Calculated properties

[PBEsol + Boltzmann transport with a constant relaxation time] HfMo2 (Fd-3m), r2SCAN structure (remark: the same calculation in r2SCAN missed its lab check on Hall coefficients for a constant mean free path): initial slope dρ_H/dB of the ordinary Hall resistivity at 295 K (negative if electron-like) = 1.25 ×10⁻¹⁰ m³/C
[LAK + Boltzmann transport with a constant relaxation time] RhPb2 (I4/mcm), relaxed using the r2SCAN functional (remark: the same calculation in r2SCAN missed its lab check on Hall coefficients for a constant mean free path; the mean Hall coefficient's sign depends on the scattering that is assumed): weak-field ordinary Hall coefficient at 295 K with the magnetic field along the a axis = 2.91 ×10⁻¹⁰ m³/C, ordinary weak-field Hall coefficient at 295 K with the field along the c axis (negative for electron-like carriers) = -1.28 ×10⁻¹⁰ m³/C, direction-averaged ordinary low-field Hall coefficient RH at 295 K (negative for electrons) = 1.51 ×10⁻¹⁰ m³/C
[r²SCAN + spin-orbit coupling + Boltzmann transport with a constant relaxation time] Ni2Ge (Pnma), r2SCAN structure, axes b < a < c (remark: the same calculation in r2SCAN missed its lab check on Hall coefficients for a constant mean free path; the mean Hall coefficient's sign depends on the scattering that is assumed): weak-field ordinary Hall coefficient at 295 K with the magnetic field along the a axis = 0.932 ×10⁻¹⁰ m³/C, ordinary Hall effect (OHE) coefficient in a weak b-axis magnetic field at 295 K (negative for electrons) = -2.65 ×10⁻¹⁰ m³/C, ordinary weak-field Hall coefficient at 295 K with the field along the c axis (negative for electron-like carriers) = 2.83 ×10⁻¹⁰ m³/C, direction-averaged ordinary low-field Hall coefficient RH at 295 K (negative for electrons) = 0.372 ×10⁻¹⁰ m³/C
[PBEsol + Boltzmann transport with a constant mean free path] LaNiSb (P63/mmc), r2SCAN structure (remark: the same calculation in r2SCAN missed its lab check; the mean Hall coefficient's sign depends on the scattering that is assumed; so anisotropic that a polycrystal's value can lie far from the mean): weak-field ordinary Hall coefficient at 295 K with the magnetic field along the a axis = -6.84 ×10⁻¹⁰ m³/C, ordinary weak-field Hall coefficient at 295 K with the field along the c axis (negative for electron-like carriers) = -0.521 ×10⁻¹⁰ m³/C, direction-averaged ordinary low-field Hall coefficient RH at 295 K (negative for electrons) = -4.73 ×10⁻¹⁰ m³/C
[r²SCAN + spin-orbit coupling + Boltzmann transport with a constant mean free path] Bi9I2 (P21/m), relaxed using the r2SCAN functional, b the shortest axis and c the longest (remark: the same calculation in r2SCAN missed its lab check; without dispersion, so weakly bound layers or chains may lie too far apart; the mean Hall coefficient's sign depends on the scattering that is assumed; so anisotropic that a polycrystal's value can lie far from the mean): direction-averaged ordinary low-field Hall coefficient RH at 295 K (negative for electrons) = 29.4 ×10⁻¹⁰ m³/C
[r²SCAN + Boltzmann transport with a constant relaxation time] Rh6Sn5B2 (P-62m), relaxed using the r2SCAN functional (remark: this method missed its lab check on Hall coefficients for a constant mean free path): weak-field ordinary Hall coefficient at 295 K with the magnetic field along the a axis = 2.17 ×10⁻¹⁰ m³/C, ordinary weak-field Hall coefficient at 295 K with the field along the c axis (negative for electron-like carriers) = -3.00 ×10⁻¹⁰ m³/C, direction-averaged ordinary low-field Hall coefficient RH at 295 K (negative for electrons) = 0.443 ×10⁻¹⁰ m³/C
[LAK + Boltzmann transport with a constant relaxation time] LiPt7 (Fm-3m), relaxed using the r2SCAN functional (remark: the same calculation in r2SCAN missed its lab check on Hall coefficients for a constant mean free path; the mean Hall coefficient's sign depends on the scattering that is assumed): initial slope dρ_H/dB of the ordinary Hall resistivity at 295 K (negative if electron-like) = -0.520 ×10⁻¹⁰ m³/C
[r²SCAN + spin-orbit coupling + Boltzmann transport with a constant relaxation time] Ca3TlN (Pm-3m), relaxed using the r2SCAN functional (remark: the same calculation in r2SCAN missed its lab check on Hall coefficients for a constant mean free path; the mean Hall coefficient's sign depends on the scattering that is assumed): initial slope dρ_H/dB of the ordinary Hall resistivity at 295 K (negative if electron-like) = 5.04 ×10⁻¹⁰ m³/C
[r²SCAN + Boltzmann transport with electron-phonon scattering] InTe (Fm-3m) (remark: this method missed its lab check on Hall coefficients for a constant mean free path; without dispersion, so weakly bound layers or chains may lie too far apart; the phonons aren't converged): initial slope dρ_H/dB of the ordinary Hall resistivity at 295 K (negative if electron-like) = -4.03 ×10⁻¹⁰ m³/C, phonon-limited Hall mobility μH at 295 K = 16 cm2/V·s
[PBEsol + Boltzmann transport with electron-phonon scattering] Zr3In (Pm-3m) (remark: the same calculation in r2SCAN missed its lab check on Hall coefficients for a constant mean free path): initial slope dρ_H/dB of the ordinary Hall resistivity at 295 K (negative if electron-like) = 1.25 ×10⁻¹⁰ m³/C, phonon-limited Hall mobility μH at 295 K = 4.4 cm2/V·s
[HSE06 + Boltzmann transport with a constant mean free path] LaIrP (I41md), relaxed using the r2SCAN functional (remark: the same calculation in r2SCAN missed its lab check; a component's sign depends on the scattering that is assumed): weak-field ordinary Hall coefficient at 295 K with the magnetic field along the a axis = 2.90 ×10⁻¹⁰ m³/C, ordinary weak-field Hall coefficient at 295 K with the field along the c axis (negative for electron-like carriers) = 0.950 ×10⁻¹⁰ m³/C, direction-averaged ordinary low-field Hall coefficient RH at 295 K (negative for electrons) = 2.25 ×10⁻¹⁰ m³/C
[HSE06 + Boltzmann transport with a constant mean free path] Mg2Ir5B2As (P4/mbm), relaxed using the r2SCAN functional (remark: the same calculation in r2SCAN missed its lab check; may not be converged; so anisotropic that a polycrystal's value can lie far from the mean): weak-field ordinary Hall coefficient at 295 K with the magnetic field along the a axis = 2.35 ×10⁻¹⁰ m³/C, ordinary weak-field Hall coefficient at 295 K with the field along the c axis (negative for electron-like carriers) = -4.07 ×10⁻¹⁰ m³/C, direction-averaged ordinary low-field Hall coefficient RH at 295 K (negative for electrons) = 0.210 ×10⁻¹⁰ m³/C